crystal; space group; case; theory; heat-carrier mean free path (median) [nm]; median group velocity of heat-carrying phonons [km s⁻¹]; median relaxation time of heat-carrying phonons [ps]
Al2TeS2; I41md; at 300 K; r2SCAN+rVV10; 150; 2.3; 65